Calculated properties

GGA-PBEsol gives W3NbMo2Pt2 (space group I212121) (remark: doubtful) an energy of mixing from W3Mo3Pt2 and W3Nb3Pt2 in the P-4m2 structure of 1.234 meV/atom.